formula	system	method	remark	result
freestanding anatase (I41/amd) TiO₂ (001) slab with 6 cation layers	2×2 cell, with 3 NH3 taken up on each face per 57 Å² cell	r2SCAN+rVV10	not checked against measurements; sensitive to the arrangement of H	effective co-ordination number of cation layer 1, counting inwards from the face whose vacuum level is higher 4.9; effective co-ordination number of cation layer 2, counting inwards from the face whose vacuum level is higher 5.9; effective co-ordination number of cation layer 3, counting inwards from the face whose vacuum level is higher 6.0; effective co-ordination number of cation layer 4, counting inwards from the face whose vacuum level is higher 6.0; effective co-ordination number of cation layer 5, counting inwards from the face whose vacuum level is higher 5.9; effective co-ordination number of cation layer 6, counting inwards from the face whose vacuum level is higher 4.9
a free-standing (100) film of 6 cation layers cut from monoclinic (P21/c) ZrO2	at +1.5% biaxial strain, bare	r2SCAN+rVV10	not checked against measurements	effective co-ordination number of cation layer 1, counting inwards from each face and averaging the two 5.1; effective co-ordination number of cation layer 2, counting inwards from each face and averaging the two 6.6; effective co-ordination number of cation layer 3, counting inwards from each face and averaging the two 6.7
unsupported (10-10) slab of corundum-type α-Al₂O₃ (space group R-3c) containing 12 cation layers	indexed on a 4.8 × 4.8 × 13.0 Å cell, with 3 × (O replaced by NH) on each face per 62 Å² cell	r2SCAN+rVV10	not checked against measurements	effective co-ordination number of cation layer 1, counting inwards from each face and averaging the two 3.9; effective co-ordination number of cation layer 2, counting inwards from each face and averaging the two 5.3; effective co-ordination number of cation layer 3, counting inwards from each face and averaging the two 5.5; effective co-ordination number of cation layer 4, counting inwards from each face and averaging the two 5.8; effective co-ordination number of cation layer 5, counting inwards from each face and averaging the two 5.8; effective co-ordination number of cation layer 6, counting inwards from each face and averaging the two 5.8
free-standing fluorite (Fm-3m) CeO₂(100) slab with 6 cation layers	bare	r2SCAN+rVV10	not checked against measurements	effective co-ordination number of cation layer 1, counting inwards from each face and averaging the two 5.3; effective co-ordination number of cation layer 2, counting inwards from each face and averaging the two 7.5; effective co-ordination number of cation layer 3, counting inwards from each face and averaging the two 7.8
isolated MgO(210) slab of 9 cation planes built from the B1 (Fm-3m) phase	bare	r2SCAN+rVV10	not checked against measurements	effective co-ordination number of cation layer 1, counting inwards from each face and averaging the two 3.9; effective co-ordination number of cation layer 2, counting inwards from each face and averaging the two 4.9; effective co-ordination number of cation layer 3, counting inwards from each face and averaging the two 5.8; effective co-ordination number of cation layer 4, counting inwards from each face and averaging the two 5.9; effective co-ordination number of cation layer 5, counting inwards from each face and averaging the two 5.9
free-standing (001) slab of polar orthorhombic (Pca21) Hf₀.₅Zr₀.₅O₂ with 5 cation layers	polar axis c, Hf and Zr in alternate planes, bare, faces named by its polarization as cut	r2SCAN+rVV10	not checked against measurements; the film left that phase as it relaxed, and what it became depends on the search	layer-resolved ECoN, cation layer 1 from the positive (P+) polar surface 4.8; layer-resolved ECoN, cation layer 2 from the positive (P+) polar surface 6.1; layer-resolved ECoN, cation layer 3 from the positive (P+) polar surface 6.2; layer-resolved ECoN, cation layer 4 from the positive (P+) polar surface 5.8; layer-resolved ECoN, cation layer 5 from the positive (P+) polar surface 4.8
(10-10)-cut slab of B4 (wurtzite, P63mc) GaN with 6 cationic layers and vacuum on both sides	2×1 cell, with 2 H2O taken up on each face per 33 Å² cell	r2SCAN+rVV10	not checked against measurements	effective co-ordination number of cation layer 1, counting inwards from each face and averaging the two 4.0; effective co-ordination number of cation layer 2, counting inwards from each face and averaging the two 4.0; effective co-ordination number of cation layer 3, counting inwards from each face and averaging the two 4.0
unsupported (101) slab of rutile SnO₂ (space group P42/mnm) containing 6 cation layers	with 1 × (O replaced by NH) on each face per 27 Å² cell	r2SCAN+rVV10	not checked against measurements	effective co-ordination number of cation layer 1, counting inwards from each face and averaging the two 4.9; effective co-ordination number of cation layer 2, counting inwards from each face and averaging the two 6.0; effective co-ordination number of cation layer 3, counting inwards from each face and averaging the two 6.0
(0001)-cut slab of B4 (wurtzite, P63mc) AlN with 6 cationic layers and vacuum on both sides	2×2 cell, with 2 × (Cl⁻ added on the positive face and H⁺ added on the negative face) per 33 Å² cell	r2SCAN+rVV10	not checked against measurements	layer-resolved ECoN, cation layer 1 from the positive (P+) polar surface 3.7; layer-resolved ECoN, cation layer 2 from the positive (P+) polar surface 3.8; layer-resolved ECoN, cation layer 3 from the positive (P+) polar surface 3.9; layer-resolved ECoN, cation layer 4 from the positive (P+) polar surface 3.9; layer-resolved ECoN, cation layer 5 from the positive (P+) polar surface 3.9; layer-resolved ECoN, cation layer 6 from the positive (P+) polar surface 3.8
free-standing (100) nanosheet of β-Ga₂O₃ (C2/m) containing 3 layers of cations	indexed on a 12.2 × 3.0 × 5.8 Å cell, bare	r2SCAN+rVV10	not checked against measurements	effective co-ordination number of cation layer 1, counting inwards from the face whose vacuum level is higher 4.3; effective co-ordination number of cation layer 2, counting inwards from the face whose vacuum level is higher 4.9; effective co-ordination number of cation layer 3, counting inwards from the face whose vacuum level is higher 4.5
a free-standing (111) film of 5 cation layers cut from cubic (Fm-3m) HfO2	at -3% biaxial strain, bare, held to its symmetry	r2SCAN+rVV10	not checked against measurements; keeps its phase only while its symmetry is held	effective co-ordination number of cation layer 1, counting inwards from each face and averaging the two 7.0; effective co-ordination number of cation layer 2, counting inwards from each face and averaging the two 7.9; effective co-ordination number of cation layer 3, counting inwards from each face and averaging the two 7.9
a free-standing (100) film of 8 cation layers cut from α-PbO2-type (Pbcn) GeO2	indexed on a 4.3 × 5.3 × 4.8 Å cell, bare	r2SCAN+rVV10	not checked against measurements	effective co-ordination number of cation layer 1, counting inwards from each face and averaging the two 4.8; effective co-ordination number of cation layer 2, counting inwards from each face and averaging the two 5.9; effective co-ordination number of cation layer 3, counting inwards from each face and averaging the two 6.0; effective co-ordination number of cation layer 4, counting inwards from each face and averaging the two 6.0